| Crystal | Symmetry | System | Theory | Remark | Result |
|---|---|---|---|---|---|
| Si | Fd-3m, cubic | tellurium on the silicon site at the undissociated 60° dislocation, Burgers vector 1/2⟨110⟩, line along ⟨110⟩, glide plane (111), core structure: glide set, with a 5/7 ring and its core atoms paired along the line, one defect per 15.4 Å of line | r²SCAN | - | nearest-neighbor distance of Te in bulk, q = +2 2.63 angstrom; q_Löwdin(Te), bulk, defect charge +2 0.43 e |
| beta-Ga2O3 | - | calcium replacing gallium next to chlorine replacing oxygen, charge +2, spin 1, on the Ga site with 4 O at a mean 1.84 Å and the O site with 3 Ga at a mean 1.91 Å, about C1 symmetry, nucleus: Ga with 6 O at 1.88 to 2.07 Å, 3.89 Å from the atom with the most spin | r2SCAN on HSE06 geometries | the isotropic part lacks core polarization; in a test radical the isotropic part was over 25% off the all-electron value | gallium-69 contact hyperfine constant -43.4 MHz; anisotropic part (A∥ − a_iso)/2 of the ⁶⁹Ga hyperfine interaction -0.77 MHz |
| OH-terminated amorphous InGaZnO4 (6.9 OH/nm²) | - | reaction O-BCl2* + H2O → O-BCl(OH)* + HCl (co-reactant's ligand exchange; following O-H* + BCl3 → O-BCl2* + HCl; the grafted B is bonded to one O and one OH of the surface), surface supercell of 1.16 nm² | HSE06-D3(BJ)//r2SCAN+rVV10 | not checked against measurements; one patch of a glass that a learned potential made; the starting surface has a lower form | reaction energy from separated reactants to separated products, best site found -0.28 eV |
| ordered Hf0.5Zr0.5O2 | Pc, monoclinic | aluminum replacing hafnium next to nitrogen replacing oxygen, polar orthorhombic phase, Hf and Zr in alternate (001) planes, charge +3, spin 1/2, on the O site with 2 Hf and 1 Zr at a mean 2.11 Å, about C1 symmetry, nucleus: Zr with 7 O at 2.05 to 2.32 Å, 3.11 Å from the atom with the most spin | DD-PBE0 on HSE06 geometries | the isotropic part is numerically unsure by about 3 MHz; the isotropic part lacks core polarization | ⁹¹Zr isotropic hyperfine coupling constant -13.8 MHz |
| TiC | Fm-3m | S trapped at a vacancy of Ti | r2SCAN+rVV10 on rescaled r2SCAN geometries | not checked against measurements; the lowest interstitial has a host atom off its site, which may take a high barrier to reach; in the undisturbed crystal it would dissolve less, bind to vacancies much more strongly and perhaps move faster; the lone vacancy reconstructs, with host C displaced off the lattice sites | log10 of the vacancy-to-host-atom ratio at which half of the sulfur is trapped at 100 °C -51.1; log10 of the vacancy-to-host-atom ratio at which half of the sulfur is trapped at 400 °C -27.9; log10 of the vacancy-to-host-atom ratio at which half of the sulfur is trapped at 800 °C -17.1 |
| cleavage of the Si–C bond in Si(OH)3-CH3, a molecular model of low-k organosilicate glass, by the OH⁻ ion in water | - | associative attack at 1 molar etchant, with 6 more water molecules included explicitly | LC-ωPBE-D3(BJ)/SMD//B3LYP-D4 | this method missed its lab check; the change with temperature is unreliable; B3LYP-D4 and ωB97M-V disagree, so the saddle may be misplaced | log10 of the per-bond transition state theory rate in s⁻¹ at 80 °C in 1 M etchant -9.6 |
| β-Si3N4(0001) with 6.0 NH2 and 6.0 NH per nm² | - | etch step (*N)2(*NH)SiH + HF(g) + H2O(g) → (*N)2SiHF···*NH2 + H2O(g) (HF adding across the Si-N back bond (to *NH), with H2O as the proton's relay), 1.50 nm² cell | transition-state theory on HSE06-D3(BJ)//r2SCAN+rVV10 with a CCSD(T) cluster correction | r2SCAN+rVV10 missed its lab check on barriers | log₁₀ of the surface reaction rate constant k (s⁻¹) from the adsorbed state at 25 °C -9.5; log₁₀ of the surface reaction rate constant k (s⁻¹) from the adsorbed state at 250 °C -0.2; log₁₀ of the surface reaction rate constant k (s⁻¹) from the adsorbed state at 600 °C 4.8 |
| the gas-phase protolysis PtH(CH3)2Cp + H2 → PtH2(CH3)Cp + CH4 | - | - | transition-state theory with Eckart tunneling on r2SCAN-D4//ωB97X-D3(BJ) | the same calculation in ωB97M-V missed its lab check on rates; part of the path wasn't followed, so the barrier may be higher | log10 k at 100 °C (high-pressure limit, k in cm³ molecule⁻¹ s⁻¹) -35.6; log10 k at 200 °C (high-pressure limit, k in cm³ molecule⁻¹ s⁻¹) -30.6; log10 k at 300 °C (high-pressure limit, k in cm³ molecule⁻¹ s⁻¹) -27.4; log10 k at 400 °C (high-pressure limit, k in cm³ molecule⁻¹ s⁻¹) -25.1 |
| structurally distorted (100)-oriented cubic TaN with a bare surface | - | surface Ta atom (bonded to 5 N, and to N of the adsorbate; 0.6 Å below the adsorbate-free surface's top heavy atom) beside intact adsorbed HNMe2, coverage 0.65 × 10¹⁴ cm⁻² | r2SCAN ΔSCF on r2SCAN+rVV10 geometries | its lab check passed, but had no case like this; the thin slab distorts; the surface is metastable, as it has a lower form; the slab is probably too thin, so it may be 0.4 eV off; its calibration, in a metal, may not carry over | Ta 4f7/2 BE (vs. EF, one-point calibration to experiment) 23.92 eV |
| clean Ta(110) surface | - | C atom (bonded to H and 2 C, and to Ta of the surface; one of 2 alike) of intact adsorbed HfCp(NMe2)3, coverage 0.81 × 10¹⁴ cm⁻² | RPBE ΔSCF on r2SCAN+rVV10 geometries | its lab check passed, but had no case like this; partly dissociated, with a bond stretched by over 18% | C 1s BE (vs. EF, one-point calibration to experiment) 284.64 eV |
| hydroxylated α-cristobalite SiO2(101) (single silanols, 4.9 OH/nm²) | - | reaction O-SiH(NMe2)(OH)* + H2O → O-SiH(OH)2* + HNMe2 (co-reactant's ligand exchange; following O-H* + SiH(NMe2)3 → O-SiH(NMe2)2* + HNMe2 and then O-SiH(NMe2)2* + H2O → O-SiH(NMe2)(OH)* + HNMe2; the grafted Si is bonded to one O of the surface), simulation cell of area 1.63 nm² | HSE06-D3(BJ)//r2SCAN+rVV10 | not checked against measurements; the by-product is still bonded | relative energy of the adsorbed product state before desorption (separated reactants = 0) -0.22 eV; desorption energy E_des of the gaseous product 0.26 eV |
| F-modified a-HfO2 (O → 2 F, 0.8 per nm²), initially bare | - | recoil ejection of HfF from the surface, single trajectory, E_recoil = 20.49 eV, HfF with its bridging ligands kicked collectively along the outward normal, 5 Hf–O + 1 F–Hf bonds to the surface, Hf depth 1.08 Å below the top atom, cell area 1.19 nm², 0 K, leaving fragment = kicked atoms + ligands still attached − any lost | r2SCAN molecular dynamics | a learned potential made the glass | backward pull on the departing fragment at 108.02 fs 3.31 eV/Å; backward pull on the departing fragment at 136.25 fs -0.13 eV/Å; backward pull on the departing fragment at 163.72 fs 0.65 eV/Å; backward pull on the departing fragment at 194.13 fs 4.55 eV/Å; backward pull on the departing fragment at 233.54 fs 2.29 eV/Å |
| (Y, W) co-doped monoclinic HfO2 (P21/c) with 12.5% Y and 6.25% W on the cation sites | - | 0 GPa, Hf26Y4W2O64 quasirandom supercell, single configuration | HSE06 on r2SCAN+rVV10 geometries | not checked against measurements | highest occupied electronic level measured from that of the polar Pca2_1 structure, with energies lined up at the anions 0.06 eV; conduction-band-minimum shift from the polar Pca21 phase's value, anion-aligned 0.08 eV |
| aqueous-phase H2O2/HCl oxidation of the Si–Si bond in a Si(SiH3)3-SiH3 cluster representing silicon | - | 1 mol dm⁻³ preassociated etchant, 3 further water molecules treated explicitly, oxidation in one elementary step | ωB97M-V/SMD//B3LYP-D4 | this method missed its lab check | free energy of activation ΔG_act (25 °C, max. rise from reactants or any prior minimum) 127.7 kJ mol⁻¹; log₁₀(k_TST/s⁻¹) per bond (25 °C, [preassociated etchant] = 1 M) -9.6 |
| clean Ir(111) surface | - | Si atom (bonded to 2 H and 2 N) of intact adsorbed SiH2(NEt2)2, coverage 0.63 × 10¹⁴ cm⁻² | PBEsol ΔSCF on r2SCAN+rVV10 geometries | its lab check passed, but had no case like this; at best metastable, as a reacted form is lower; a charge-transfer final state, so the main line may lie higher | Si 2p3/2 BE (vs. EF, one-point calibration to experiment) 100.68 eV |
| YF3(010) surface | - | ligand transfer F* + Si(CH3)4 → CH3* + SiF(CH3)3, which hands CH3 to a top Y atom (originally bonded to 8 F), cell area 1.66 nm² | rev-vdW-DF2//r2SCAN+rVV10 | r2SCAN+rVV10 missed its lab check on barriers | intrinsic barrier from the adsorbed state 2.26 eV; transition-state energy relative to the separated reactants 1.96 eV; reverse activation barrier relative to the adsorbed products 1.26 eV; overall activation energy with desorption included, taken as the largest climb from any state to a later one 2.26 eV |
| CH3CH* dissociating to CH3* + CH* on Al/Cu-terminated η2 CuAl(001) in the b < c < a axis convention | - | - | rev-vdW-DF2 | not checked against measurements | energy of reaction with all species adsorbed separately -0.01 eV |
| gas-phase abstraction Mo((CH3)3CN)2Cl2 + OH → Mo(CH3C(CH2)(CH3)N)((CH3)3CN)Cl2 + H2O | - | - | ωB97X-D3(BJ) | - | d(O–H) of the new bond in the second product 0.96 angstrom; BO_Mayer(O–H) of the new bond in product 2 1.00; O Hirshfeld charge (product 2) -0.33 e |
| amorphous oxide with a metal composition of In:Ga:Zn = 1:4:1 | - | O atom (neighbours Ga at 1.89 Å (which has 5 O), Ga at 1.97 Å (5 O), Zn at 2.03 Å (4 O), In at 2.29 Å (5 O); 3.65 Å from the defect) at interstitial H (charge -1; as H on metal; nearest metals Ga at 1.8 Å, In at 1.9 Å, Ga at 2.2 Å, Ga at 3.2 Å and Ga at 3.3 Å) | LAK ΔSCF on r2SCAN geometries | not checked against measurements; a learned potential made the glass; usually not the lowest form at this charge; includes a lasting rearrangement of the glass; without the cell's charged background, about 0.2 eV higher per unit of positive charge | O 1s chemical shift in binding energy, referenced to the average of all O sites in the defect-free film -0.72 eV |
| an O vacancy with added NH near the interface of GeO2 on Ge(001) | - | 0.4 Å into the amorphous GeO2 from interface 1 | HISS | one site in one model; shallow levels aren't counted | q for all EF within the Ge band gap 0.00 e |
| surface reaction cyclo[CCCH2CHCHCHCHCH2]ad → cyclo[CCCH2CHCHCHCHCH]ad + Had on Al/Cu-terminated θ-CuAl2(101) | - | - | optB88-vdW//rev-vdW-DF2 | the same calculation in rev-vdW-DF2 missed its lab check | barrier height from the adsorbed reactant to the transition state 1.17 eV |
| Ti2CN | I4_1/amd, tetragonal | vacancy-assisted sodium migration, atomically ordered alloy, impurity substituting for titanium and paired with a vacant titanium site | RPBE on r2SCAN geometries | the same calculation in r2SCAN missed its lab check; diffusion in real samples may be far faster | Q with thermal equilibrium vacancies (relative to bulk Ti) 9.16 eV |
| the reaction CO* → C* + O* on Si-terminated NbSi2(10-12) precovered with 11.7 O per nm² | - | 1.53 nm² cell | harmonic transition-state theory on rev-vdW-DF2 | this method missed its lab check on clean surfaces' barriers; the surface itself rearranges; the layer has a lower arrangement that the search missed; may include a further rebuilding of the surface | log10(k_rev/s⁻¹) at 300 °C, per site at unit coverages 3.0 |
| amorphous Ga-Zn oxide (Ga:Zn = 1:5) | - | O atom (bonded to 4 Zn; 2.62 Å from the defect) at interstitial H (charge +1; as a hydroxyl; nearest metals Zn at 2.4 Å, Zn at 2.4 Å, Zn at 2.5 Å, Zn at 2.6 Å and Zn at 2.8 Å) | LAK on r2SCAN geometries | such values missed their lab check; a learned potential made the glass; includes a lasting rearrangement of the glass | C_Q(¹⁷O) 2.10 MHz |